Computed values

Within LDA, Pd$_3$Au (space group Cmmm) is found to have a density of states within about 0.2 eV of the Fermi level of 1.440 states/eV per atom and a mean Fermi velocity of 2.812 10⁵ m/s.